RPBE//r2SCAN+rVV10 run on bulk LaCl3 [P63/m], etch reaction LaCl3(s) + C2H6(g) → LaCl2(C2H5)(g) + HCl(g) (remark: only r2SCAN+rVV10 has a lab check's verdict) finished: overall reaction energy per atom removed = 4.08 eV